Within HSE06, RbNaBe2(BO3)2 (P-3m1) is found to have a volume of 12.8 Å^3/atom.

La2Pt2Al (Immm) was studied in r2SCAN, where its volume equals 23.1 Å^3/atom.

CdSnTeO6 (P312) was studied in r2SCAN+rVV10, where its volume equals 12.8 Å^3/atom.

Zr7B10N2 (P-3m1) was studied in r2SCAN, where its volume equals 10.8 Å^3/atom.